First-principles data

r2SCAN gives Mn2CrCo6Ge3 (C2/m) (remark: doubtful: it includes the strain energy of another functional's geometry) a ΔE_mix vs. P4/mmm MnCo2Ge and P4/mmm CrCo2Ge of 2.219 meV atom⁻¹.

r2SCAN gives MnCr2Co6Ge3 (C2/m) (remark: doubtful: it includes the strain energy of another functional's geometry) a ΔE_mix vs. P4/mmm MnCo2Ge and P4/mmm CrCo2Ge of 2.241 meV atom⁻¹.